First-principles data

crystal; symmetry; case; functional; remark; result; expt.
CuZn10Ga3Al4V6N24; P1; -; r2SCAN; -; K0 182 GPa; -
Li3Ga2N3 (lithium gallium nitride); P6_3mc; -; CAM-B3LYP; -; theoretical band-gap energy Eg (CAM-B3LYP) 5.22 eV; -
BeMo2N4; P63/mmc; -; r2SCAN; the magnetic order is undecided; "maximum on-site magnetic moment 0.17 Bohr magnetons; volume magnetization μ0M 0.08 T; magnitude of the spin polarisation P at the Fermi energy 33 %"; -
CoNiGeAs; Pmn2_1; -; r2SCAN; -; "maximum on-site magnetic moment 0.55 Bohr magnetons; volume magnetization μ0M 0.14 T; magnitude of the spin polarisation P at the Fermi energy 33 %; FM stabilisation energy against the most favourable competing order 13 meV per magnetic atom"; -
NaCa3Dy2Ru6Si6; P4mm; -; r2SCAN; -; "density ρ 5.72 g cm⁻³; E_hull (compound itself excluded from the hull) 20 meV per atom; D(EF) 0.52 per eV per atom"; -
ScSbO3; R3m; N_O center; the study of a defect (r²SCAN, against HSE06's band edges, with one trapped carrier's self-interaction removed); -; defect formation energy at mid-gap under the most favorable growth conditions 3.16 eV; -
SrLaNiTaO6; Pc; -; r²SCAN+U; -; formation energy from the elements -3.1 eV/atom; -
Na2Pt3P (sodium platinum phosphide); R-3m; (0001) slab; RPBE; -; "RPBE adsorption energy of H -0.26 eV; RPBE adsorption energy of OH 0.22 eV; RPBE adsorption energy of H relative to that of OH -0.48 eV"; -
BeCdGe2As4; I-4; -; HSE06; -; formation energy from the elements -0.2 eV/atom; -
Ca3AuN; Pm-3m; (110) surface; PBEsol; -; WF 2.7 eV; -
Mn6VSi11O30; P1; -; r²SCAN+U; the magnetic order is undecided; "maximum on-site magnetic moment 4.21 Bohr magnetons; volume magnetization μ0M 0.02 T; FM stabilisation energy against the most favourable competing order -3 meV per magnetic atom"; -
VMoO5(OH); P-1; -; HSE06; -; theoretical Eg (direct) 4.16 eV; -
MgMnO4 (magnesium manganese oxide); P-1; -; HSE06; -; theoretical VBM–CBM gap 1.2 eV; -
nitratine (nitrate of soda); -; start: r²SCAN; G0W0 from r²SCAN; -; "minimum direct G0W0 band gap (r2SCAN starting point) 8.01 eV; minimum direct gap minus fundamental gap from G0W0 on top of r2SCAN 0.31 eV"; -
Ti5V4C6 (titanium vanadium carbide); C2/m; no spin; r2SCAN; -; "density ρ 5.16 g cm⁻³; E_coh 6.63 eV/atom; D(EF) 0.357 per eV per atom"; -
FeCo2Si3 (iron cobalt silicide); Cmmm; (131) slab; r2SCAN; -; WF 4.9 eV; -
rock salt nickelous oxide; -; -; r²SCAN, Reuss's bound at 300 K; -; r2SCAN-calculated K_Reuss at 300 K 207.1 GPa; bulk modulus 196 GPa (NaCl type, mean cation polyhedral modulus, equals crystal's by symmetry)
NbVO5 (niobium vanadium oxide); P4/n; no spin; r²SCAN+rVV10; -; formation energy from the elements -2.6 eV/atom; -
BeCoAlO4 (beryllium cobalt aluminum oxide); P4_122; (111) slab, no spin; r2SCAN; may be polar; surface energy γ 2.3 J/m2; -
ScHf8Mo4Sn3B20; P-3m1; (0001) slab; the study of adsorption in HSE06+D4 (starting from r²SCAN's structures); -; "adsorption energy ΔE_H calculated with HSE06+D4 0.44 eV; HSE06+D4 adsorption energy difference ΔE_H* − ΔE_CO* 1.37 eV"; -
Zn16PbSn7Si8P32; P-4; -; r2SCAN; -; "hole effective mass in the heaviest direction 0.45 m_0; separation ΔE between the top valence band and the next lower band at the hole band edge 0.00 eV; smallest separation ΔE_min to the next band for near-edge hole states 0.00 eV; splitting between the spin-up and spin-down valence band maxima 0.00 eV"; -
AgMnF6 (silver manganese fluoride); P-1; -; r²SCAN+U; -; "shear modulus μ 18 GPa; modulus of elasticity in tension 45 GPa"; -
Zr26Pd27Sn27 intermetallic; F-43m; Va_Sn[0] center, Sn-rich; r2SCAN; -; energy of formation 3.4 eV; -
LaWN3; P-1; no spin; r2SCAN; -; density ρ 6.88 g cm⁻³; -